Computed values

Calculations on NaCdAs (F-43m) with SOGGA yield a bulk modulus of 46 GPa.
With hybrid DFT (HSE06), we obtain for ordered Al0.6Ga0.4As (Imm2, no. 44) a lowest optical phonon at the zone centre (negative if imaginary) of 68.27 cm⁻¹.
With hybrid DFT (HSE06), we obtain for germanium diphosphide (GeP2) (Pa-3, no. 205) (remark: without LO-TO splitting) a highest zone-center phonon frequency of 496 cm⁻¹.
With MACE-MPA-0 (machine-learned potential), we obtain for the Ti-Ta-W compound TiTa2W3 (P2/m, no. 10) a shear modulus (Hill average) of 80.56 GPa, a Young's modulus (Hill average) of 218.8 GPa, a Poisson's ratio (Hill average) of 0.358, a longitudinal speed of sound in a polycrystal of 4.780 km/s, a transverse speed of sound in a polycrystal of 2.250 km/s and an elastic Debye temperature of 294.9 K.
Calculations on the strontium mercury arsenide Sr2HgAs2 (Cmc21, no. 36) with PET-MAD-S 1.6 (machine-learned potential) yield a bulk modulus of 40 GPa.
With PET-OMat-S+D3(BJ) (machine-learned potential), we obtain for CaAgTeI (R-3m, no. 166) an elastic constant C44 of 8.39 GPa and a Poisson's ratio (Hill average) of 0.312.
Calculations on the scandium niobium oxide Sc3NbO (Pm-3m, no. 221) with MACE-MPA-0 (machine-learned potential) yield a lowest optical phonon at the zone centre (negative if imaginary) of 38.89 cm⁻¹.
Experimentally, Sc2O3 (Ia-3) has a band gap of 6.0 eV (approximate). With r2SCANh, we obtain for scandia (Sc2O3) (R-3, no. 148) a calculated band gap of 5.59 eV.
With LC-ωPBE, we obtain for the potassium cadmium chloride K3Cd2Cl7 (I4/mmm, no. 139) a calculated band gap of 9.17 eV.
With DFT-PBEsol, we obtain for Ga4N3As (Pmm2) (remark: without LO-TO splitting) a highest zone-center phonon frequency of 600 cm⁻¹.
Calculations on TaTiN2 (P321) with DFT-PBEsol yield an elastic constant C33 of 622.7 GPa, an elastic constant C44 of 153.5 GPa, a Poisson's ratio (Hill average) of 0.271, a longitudinal speed of sound in a polycrystal of 7.088 km/s, a transverse speed of sound in a polycrystal of 3.972 km/s and an elastic Debye temperature of 596.5 K.
Calculations on ordered Cd0.25Hg0.25Zn0.5Te (I-4, no. 82) with TASK yield a calculated band gap of 1.45 eV.
Calculations on the indium gallium aluminum arsenide InGaAlAs3 (C2221, no. 20) with r2SCAN+D4 (remark: doubtful: it includes the strain energy of another functional's geometry) yield a formation energy of -0.47 eV per atom.
Calculations on CaZnOSe (P63mc, no. 186) with PBEsol+D3 yield a lowest optical phonon at the zone centre (negative if imaginary) of 59.77 cm⁻¹.
With DFT (r2SCAN), we obtain for the potassium indium thallium iodide K2InTlI6 (R3, no. 146) a lowest optical phonon at the zone centre (negative if imaginary) of 29.14 cm⁻¹, a mean electronic relative permittivity of 4.085 and a long-wavelength refractive index (mean over directions) of 2.021.
With hybrid DFT (HSE06), we obtain for Cu3PTe4 (P-43m, no. 215) (remark: without LO-TO splitting) a highest zone-center phonon frequency of 298 cm⁻¹.
With HLE17, we obtain for GaBP2 (P3m1, no. 156) (under biaxial strain of +1.6% in the (10-10) plane) a calculated smallest direct gap of 1.363 eV.
Calculations on MgAl2B2O7 (R32) with DFT (r2SCAN) yield a formation energy of -2.98 eV per atom.
Calculations on the Ti-Zn compound Ti2Zn (P63/mmc, no. 194) with HISS (remark: doubtful: a missing or small moment may come from starting with too little spin, or none) yield a density of states within about 0.2 eV of the Fermi level of 1.130 states/eV per atom.
With non-SCC DFTB (tight binding), we obtain for alpha-quartz silicon dioxide (P3221, no. 154) (+4.5% shear, axes [1-100] and [0001]) an energy relative to the unstrained cell of 3.961 meV/atom and a shear stress of 2.335 GPa.
With PET-OMat-S (machine-learned potential), we obtain for B2 CoFe (Pm-3m, no. 221) (under biaxial strain of -1% in the (111) plane) a lowest optical phonon at the zone centre (negative if imaginary) of 236.3 cm⁻¹.
Calculations on the strontium calcium germanide SrCaGe (F-43m, no. 216) with hybrid DFT (HSE06) yield a formation energy of -0.59 eV per atom.
With LDA+U, we obtain for manganese monoxide (MnO) (Cmc21, no. 36) (-3% equibiaxial strain in (001), other strain components zero) a net magnetic moment of 0.00 μB per atom.
With DFT-PBEsol, we obtain for the lutetium silver fluoride LuAgF4 (P4/mmm, no. 123) a static dielectric constant of 9.6.
Calculations on TaAgCu2 (P4/mmm) with DFT (r2SCAN) (remark: doubtful) yield a resistivity from phonons at 300 K (in the basal plane) of 21.69 μΩ cm, a resistivity from phonons at 300 K (along c) of 48.64 μΩ cm, an electron-phonon coupling constant λ of 0.718 and an electrons' mean free path at 300 K of 3.882 nm.
With GW (G₀W₀@PBEsol), we obtain for MgZn5Te6 (P3m1) (-1.6% biaxial strain in the (10-10) plane) a calculated smallest direct gap of 2.233 eV.
Calculations on the lanthanum titanium aluminum carbide La3Ti3Al2C2 (Fmmm, no. 69) with SCAN (remark: doubtful: the cell and its end members may not have kept one structure) yield an energy of mixing from Ti3AlC and La3AlC in the Pm-3m structure of 269.8 meV/atom.
Calculations on SrMgPO4F (C2/c, no. 15) with PBEsol0 (remark: without LO-TO splitting) yield a highest zone-center phonon frequency of 1082 cm⁻¹.
With DFT-PBEsol, we obtain for the hafnium zinc carbide Hf2ZnC (P63/mmc, no. 194) an elastic constant C33 of 215.5 GPa, an elastic constant C44 of 48.87 GPa, a Poisson's ratio (Hill average) of 0.273, a longitudinal speed of sound in a polycrystal of 4.472 km/s, a transverse speed of sound in a polycrystal of 2.499 km/s and an elastic Debye temperature of 329.1 K.
Calculations on ordered Mg0.4Cd0.4Zn0.2Se (Imm2, no. 44) with DFT (r2SCAN) yield a calculated smallest direct gap of 1.909 eV.
With LAK, we obtain for the calcium lanthanum aluminum silicide CaLaAl2Si2 (P-3m1, no. 164) a density of states within about 0.2 eV of the Fermi level of 0.375 states/eV per atom.
Calculations on TaSiP (P4/nmm, no. 129) with MACE-MPA-0 (machine-learned potential) (remark: without LO-TO splitting) yield a highest zone-center phonon frequency of 308 cm⁻¹.